Computed values

[GGA-PBEsol] C6 Nb1 Zr5 in C2/m, No. 12, B(i)^0 center, calculated in a cell of 36 atoms: mean density of states in a window of roughly ±0.4 eV centred on E_F = 0.231 states/eV per atom
[rev-vdW-DF2] V9Mo2 in C2/m, Zr substituting for V (site 3 of 5), 11.1% Zr: mean density of states in a window of roughly ±0.4 eV centred on E_F = 1.346 states/eV per atom
[HSE06 hybrid DFT] half-Heusler TiIrAs in F-43m, No. 216: calculated direct band gap = 1.586 eV, directionally averaged hole effective mass (harmonic mean) = 0.417 mₑ
[HSE06 hybrid DFT] Fe8 Ga3 Ni1 in P-1, No. 2, mid pair: mean density of states in a window of roughly ±0.4 eV centred on E_F = 0.326 states/eV per atom, spin polarization around the Fermi energy = -30.54 %, total spin magnetic moment of the cell = 46.2 Bohr magnetons, largest atomic spin magnetic moment = 3.105 Bohr magnetons
[HSE06 hybrid DFT] As1 Cr1 Te1 in P2_13, No. 198, (001) slab, 12.5 Å thick: magnetization M = 1.00 μB/atom
[r2SCAN meta-GGA] zircon-type lutetium orthovanadate in I4_1/amd, No. 141, Ni(V) center, sublattice concentration 1/6: energy of substitution = 9.56 eV
[GGA-PBEsol] ordered Fe3Ga0.5Al0.5 in P4/mmm, No. 123: second-order elastic constant C13 = 172.1 GPa, second-order elastic constant C33 = 206.5 GPa, second-order elastic constant C44 = 139.1 GPa, largest atomic spin magnetic moment = 2.331 Bohr magnetons, Poisson's ratio (Voigt–Reuss–Hill average) = 0.347
[r2SCAN meta-GGA] Pt1 Si2 Zr2 in Immm, No. 71, (100) slab, 7.6 Å thick: mean density of states in a window of roughly ±0.2 eV centred on E_F = 0.685 states/eV per atom